First-principles data

HSE06 hybrid DFT gives neutral silver on the palladium site in Pd2AgZn (No. 225) (32-atom supercell, referenced to the pure elements) (remark: doubtful: it includes the strain energy of another functional's geometry) a formation energy of 1.03 eV. DFT (PBEsol) predicts that a neutral Ca vacancy in CaPdAu (C2/m) (36-atom cell, from the pure elements) has a formation energy of 1.85 eV.